DFT results

formula; system; theory; remark; result
β-Si₃N₄(0001) terminated with 6.0 NH₂/nm² and 6.0 NH/nm²; "etch step (*N)2SiF2 + Cl2(g) → (*N)SiClF2 + *NCl (Cl2 breaking the Si-N back bond; once the site has reacted with 1 HF; the site also has a dative bond to *NH2), 1.50 nm² slab cell"; transition-state theory on ωB97M-V//r2SCAN+rVV10; "r2SCAN+rVV10 missed its lab check on barriers; a higher saddle may lie on the way; a lower path may exist"; "log10 of the rate in s⁻¹ at which a free site reacts over the barrier with the gas at 1 Torr, 25 °C -17.6; log10 of the rate in s⁻¹ at which a free site reacts over the barrier with the gas at 1 Torr, 250 °C -9.1; log10 of the rate in s⁻¹ at which a free site reacts over the barrier with the gas at 1 Torr, 600 °C -4.5; log10 of the unimolecular rate constant in s⁻¹ at 25 °C, adsorbed state to transition state -9.7; log10 of the unimolecular rate constant in s⁻¹ at 250 °C, adsorbed state to transition state -0.2"
low-quartz SiO₂ (0001) surface covered with geminal silanols at 9.7 OH groups per nm²; etch step (*O)2SiF2 + COF2(g) → (*O)SiF3 + *OCOF (COF2 breaking the Si-O back bond), A_cell = 1.44 nm²; transition-state theory on RPBE//r2SCAN+rVV10; r2SCAN+rVV10 missed its lab check on barriers; "log base 10 of the number of barrier crossings per second per open site from the gas at 25 °C and 1 Torr -60.3; log base 10 of the number of barrier crossings per second per open site from the gas at 250 °C and 1 Torr -34.6; log base 10 of the number of barrier crossings per second per open site from the gas at 600 °C and 1 Torr -20.8"
F-terminated Si₀.₅Ge₀.₅(100)-(2×1) surface with one F per dimer atom; "etch step F2(g) → F (on a further Ge and a further Ge) + F (on its neighbour Si), with the surface's Ge-Ge parted (the first reaction of F2 near the Ge-Si back bond of (*Si)2GeF2; once the site has reacted with 1 F2), one Ge at the site coordinated before the step to F at 1.72 and 1.77 Å and Si at 2.39 and 2.40 Å, 1.22 nm² simulation cell"; transition-state theory on r2SCAN+rVV10; "this method missed its lab check on barriers; another bond may react more easily; one random arrangement of the alloy; the saddle may be that of another motion"; "log10 of the rate in s⁻¹ at which a free site reacts over the barrier with the gas at 1 Torr, 250 °C 4.7; log10 of the rate in s⁻¹ at which a free site reacts over the barrier with the gas at 1 Torr, 600 °C 4.2"
Si(110):H with one H bonded to each outermost Si; reaction Si-H* + HfCl4 → Si-HfCl3* + HCl (ligand exchange on a hydrogen-ended surface), in-plane supercell area 1.25 nm²; transition-state theory on HSE06-D3(BJ)//r2SCAN+rVV10; not checked against measurements; "decadic logarithm of the rate per available site in 1/s, from the gas phase over the barrier, at 1 Torr and 100 °C -18.6; decadic logarithm of the rate per available site in 1/s, from the gas phase over the barrier, at 1 Torr and 200 °C -14.3; decadic logarithm of the rate per available site in 1/s, from the gas phase over the barrier, at 1 Torr and 300 °C -11.4; decadic logarithm of the rate per available site in 1/s, from the gas phase over the barrier, at 1 Torr and 400 °C -9.4; log10 of the rate coefficient in s⁻¹ for crossing the barrier out of the adsorbed state at 100 °C -13.5; log10 of the rate coefficient in s⁻¹ for crossing the barrier out of the adsorbed state at 200 °C -7.9"
H/Ge(100)-(2×1) with H-Ge-Ge-H dimers; "etch step (*Ge)2GeF2 + HCl(g) → (*Ge)GeClF2 + *GeH (HCl breaking the Ge-Ge back bond; once the site has reacted with 1 HF), A_cell = 1.28 nm²"; transition-state theory on r2SCAN+rVV10; this method missed its lab check on barriers; "log base 10 of the number of barrier crossings per second per open site from the gas at 25 °C and 1 Torr -20.8; log base 10 of the number of barrier crossings per second per open site from the gas at 250 °C and 1 Torr -10.5; log base 10 of the number of barrier crossings per second per open site from the gas at 600 °C and 1 Torr -4.9; common logarithm of the rate coefficient in s⁻¹ for crossing the barrier from the adsorbed state at 25 °C -16.1; common logarithm of the rate coefficient in s⁻¹ for crossing the barrier from the adsorbed state at 250 °C -3.9; common logarithm of the rate coefficient in s⁻¹ for crossing the barrier from the adsorbed state at 600 °C 2.6"
GaF₃(01-12) at its fivefold site; ligand transfer F* + SiCl2(CH3)2 → Cl* + SiFCl(CH3)2, which hands Cl to a top Ga atom (originally bonded to 5 F), 2.01 nm² slab cell; transition-state theory on ωB97M-V//r2SCAN+rVV10; r2SCAN+rVV10 missed its lab check on barriers; "log10 of the rate in s⁻¹ at which a free site reacts over the barrier with the gas at 1 Torr, 350 °C 4.4; log10 of the unimolecular rate constant in s⁻¹ at 150 °C, adsorbed state to transition state 7.1; log10 of the unimolecular rate constant in s⁻¹ at 250 °C, adsorbed state to transition state 8.1; log10 of the unimolecular rate constant in s⁻¹ at 350 °C, adsorbed state to transition state 8.8"
H-covered 3C-SiC(001)-2×1; reaction CH3(g) + H* → CH4(g) (abstraction by a radical) at a surface Si atom, 1.52 nm² cell; transition-state theory on RPBE//r2SCAN+rVV10; r2SCAN+rVV10 missed its lab check on barriers; "decadic logarithm of the rate per available site in 1/s, from the gas phase over the barrier, at 1 Torr and 1100 °C 3.2; decadic logarithm of the rate per available site in 1/s, from the gas phase over the barrier, at 1 Torr and 1350 °C 3.5; decadic logarithm of the rate per available site in 1/s, from the gas phase over the barrier, at 1 Torr and 1600 °C 3.7"
fluorinated (-111)-oriented slab of monoclinic ZrO₂ with 18.0 × 10¹⁴ fluorine atoms per cm²; ligand transfer F* + GaCl3 → Cl* + GaFCl2, which hands Cl to a top Zr atom (originally bonded to 5 F and 3 O), 1.33 nm² slab cell; transition-state theory on RPBE//r2SCAN+rVV10; "r2SCAN+rVV10 missed its lab check on barriers; a higher saddle may lie on the way; a lower path may exist; other bonds change too; the barrier may be largely the molecule's release from another site; the products lie above the transition state; the starting site has a lower form; the surface is metastable, as it has a lower form"; "log10 of the rate in s⁻¹ at which a free site reacts over the barrier with the gas at 1 Torr, 150 °C -14.5; log10 of the rate in s⁻¹ at which a free site reacts over the barrier with the gas at 1 Torr, 250 °C -11.6; log10 of the rate in s⁻¹ at which a free site reacts over the barrier with the gas at 1 Torr, 350 °C -9.6"